DFT results

rev-vdW-DF2 run on reaction Mo(PhEt)2* → Mo(cyclo[C(CHCH3)CHCHCHCHCH])(PhEt)* + H* on Mo(110) precovered with 9.1 NH per nm², 1.75 nm² cell, PhEt: ethylbenzene (remark: this method missed its lab check on clean surfaces' barriers; the layer rearranges into a higher form than its reference, and a lower one may exist; it binds differently on the clean surface) finished: change in apparent activation energy relative to the clean surface, both measured from the gas phase = 1.44 eV
RPBE//rev-vdW-DF2 run on reaction Rh(acac)(cod)* → Rh(CH3C(O)CHC(CH2)O)(cod)* + H* on Rh(111) precovered with 10.2 H per nm², 1.57 nm² cell, acac: acetylacetonate, cod: 1,5-cyclooctadiene finished: change in apparent activation energy relative to the clean surface, both measured from the gas phase = 0.50 eV
optB88-vdW//rev-vdW-DF2 run on the reaction HCOOH* → HCO* + OH* on Ru(0001) precovered with 1.9 (Cp) per nm², 1.59 nm² cell (remark: the same calculation in rev-vdW-DF2 missed its lab check on clean surfaces' barriers; a reactant or product has no intact minimum; the clean surface's cell may differ in width) finished: change in apparent activation energy relative to the clean surface, both measured from the gas phase = -0.13 eV
r²SCAN+rVV10//rev-vdW-DF2 run on reaction Cu(acac)2* → Cu(CH3C(O)CHC(CH2)O)(acac)* + H* on Al-terminated θ-CuAl2(001) precovered with 3.8 CH3 per nm², 1.83 nm² cell, acac: acetylacetonate (remark: the same calculation in rev-vdW-DF2 missed its lab check on clean surfaces' barriers; the surface itself rearranges; the search may have missed a lower arrangement of the layer; the clean surface's value is doubtful) finished: change in apparent activation energy relative to the clean surface, both measured from the gas phase = -0.52 eV
rev-vdW-DF2 run on MoO2* dissociation to MoO* + O* over O-precovered (12.1 nm⁻²), Si-terminated tetragonal MoSi2(112), supercell area of 1.24 nm² (remark: this method missed its lab check on clean surfaces' barriers; the layer has a lower arrangement that the search missed; the surface itself rearranges; the layer rearranges into a higher form than its reference, and a lower one may exist; may include a further rebuilding of the surface; the clean surface was searched harder than the layer) finished: change in apparent activation energy relative to the clean surface, both measured from the gas phase = 1.62 eV
r²SCAN+rVV10//rev-vdW-DF2 run on the reaction Ir(acac)(CO)2* → Ir(CH3C(O)CC(CH3)O)(CO)2* + H* on Ir(111) precovered with 5.6 CO per nm², 1.61 nm² cell, acac: acetylacetonate (remark: the same calculation in rev-vdW-DF2 missed its lab check on clean surfaces' barriers; the clean surface's cell may differ in width) finished: change in apparent activation energy relative to the clean surface, both measured from the gas phase = 0.94 eV